Calculated properties

1. interstitial B at the (112)[1-10] symmetric tilt grain boundary in C11b MoSi2, 1.22 solute atoms per nm²: RPBE (remark: not checked against measurements) most-stable-site segregation energy, bulk MoSi2 same-site reference, negative when bound -1.37 eV